When Ag2HgSiSe3Te (space group Cm) is calculated with HSE12s, the calculated smallest direct gap is 0.966 eV.
When PtMoO4 (space group P2/c) (on the lattice of NiMoO4) is calculated with DFT-LDA, the calculated band gap is 0.00 eV.
When tetragonal Co3Pt5 (space group P4/mmm) is calculated with MACE-MPA-0 (machine-learned potential), the elastic constant C44 is 118.5 GPa, the Poisson's ratio (Hill average) is 0.320, the longitudinal speed of sound in a polycrystal is 4.755 km/s, the transverse speed of sound in a polycrystal is 2.449 km/s and the elastic Debye temperature is 337.9 K.
When tetragonal Co2Pt4AuCu (space group P4mm) is calculated with r²SCAN, the density of states within about 0.2 eV of the Fermi level is 0.742 states/eV per atom, the spin polarisation near the Fermi level is -51.26 % and the largest spin moment on one atom is 2.210 μB.